[hybrid DFT (HSE06)] Tl2IBr in Fm-3m: computed bandgap energy = 2.33 eV